Calculated properties

r²SCAN predicts that P on N's site in wurtzite GaN (P63mc) (charge 0, atom: Ga with 3 N at 1.94 Å and 1 P at 2.20 Å, 2.2 Å from the defect) has a Bader charge of Ga (ground state) of 1.43 e and a change in the Bader charge of Ga (from the perfect crystal) of -0.18 e.